Crystal & Case & Functional & Remark & Result \\
\hline
a free-standing (001) film of 6 cation layers cut from β (C2/m) Ga2O3 & indexed on a 12.2 × 3.0 × 5.8 Å cell, 2×1 cell, with 1 × (O added as a peroxide) on each face per 37 Å² cell & r²SCAN on r²SCAN+rVV10 geometries & not checked against measurements & E$_{surf}$ (mean of both faces, relative to the crystal and free O2 at 0 K) 1.54 J/m^2; energy relative to the bulk β (C2/m) phase and free O2 at 0 K 298.3 meV per cation; surface peroxide formation energy E$_f$ per extra O atom (bare slab reference, O$_2$ reservoir, negative if favorable) -0.172 eV; absolute vacuum-level difference between the two surfaces 0.00 eV \\
hydroxylated monoclinic HfO$_2$ (-111) facet with 2.3 terminal OH and 2.3 μ-OH groups per nm² & C atom (bonded to 3 H and O; one of 3 alike) of intact adsorbed Si(nPr)(OMe)3, adsorbed at a surface density of 0.76 × 10¹⁴ per cm² & r²SCAN on r²SCAN+rVV10 geometries & - & Bader charge on C in the ground state 0.42 e; Bader charge on C in the core-hole state, including the charge of the hole -0.59 e; change in adsorbate Bader electron population from the ground state to the core-hole state (overestimates electron transfer) 0.15; spread of initial-state C 1s binding-energy shifts over like sites (maximum minus minimum) 0.25 eV \\
amorphous multicomponent oxide with In, Ga and Zn cations in a mole ratio of 2:1:2 & O atom (bonded to 2 In and 1 Zn at 1.87 to 2.11 Å), quenched sample no. 1, free of defects & LAK on r²SCAN geometries & such values missed their lab check; a learned potential made the glass & nuclear quadrupole coupling constant C_Q of ¹⁷O 4.32 MHz \\
sinoite (Si$_2$N$_2$O) & V$_\text{Si}$-H$_\text{i}$, charge -2, spin 1/2, about C1 symmetry, nucleus: Si with 1 O at 1.63 Å and 3 N at 1.70 to 1.75 Å, 1.7 Å from the atom with the most spin & DD-PBE0 on HSE06 geometries & the isotropic part lacks core polarization & isotropic ²⁹Si hyperfine parameter A$_{iso}$ 25.0 MHz; axial component b of the ²⁹Si hyperfine tensor (A∥ = a + 2b) -2.58 MHz \\
gaseous Ga(tBu) & name: (tert-butyl)gallium & r²SCAN-D4//ωB97X-D3(BJ) & this method's mean absolute error is over its lab check's limit & vertical IE 7.01 eV \\
bare TiN(100) & reaction Ru(tmm)(CO)3 → Ru(tmm)(CO)2* + CO* (Ru(tmm)(CO)3 = tricarbonyl(trimethylenemethane)ruthenium) at a full inhibitor layer of butanethiol (bound by BuSH → C4H9S* + ½ H2; 5.6 per nm²), 1.78 nm² cell, gas at 10 Pa & transition-state theory on r²SCAN+rVV10 & not checked against measurements; from a constrained structure, not a true saddle; its electronic state is in doubt; the inhibitors move aside, over an unknown barrier; the reference layer relaxed to a lower form; with estimated vibrations & log10 of the forward prefactor in s⁻¹ at 250 °C, with the adsorbed state as the initial state 11.3; log10[k(250 °C)/s⁻¹] for the adsorbed precursor state reacting -44.1 \\
perovskite-phase SrTiO$_3$ & single-domain (111) film, 0% epitaxial strain, R3c phase, pseudocubic setting a ≤ b ≤ c, T = 0 K, fixed strain & r²SCAN+rVV10 with PBEsol's Born charges and ε∞ & this method missed its lab check; functionals disagree over twofold along one direction; functionals disagree on whether it's polar; the cell is polar, so this may be a frozen ferroelectric's response; its symmetry isn't settled; omits the quantum motion that keeps real SrTiO3 non-polar & lower bound on the mean static permittivity 410; out-of-plane static κ 341; lower bound on the static permittivity along a 470; lower bound on the static permittivity along b 380; lower bound on the static permittivity along c 380 \\
gas-phase reaction HfI4 + Si(OCH3)(OSiH3)3 → Hf(OSi(OSiH3)3)I3 + CH3I & second reactant: a molecular model of a methoxy group; surface modeled: silica & ωB97X-D3(BJ) & - & Δ$_r$S(298 K, 1 bar) -30.1 J/(mol K); zero-point energy difference (products minus reactants) -3.8 kJ/mol \\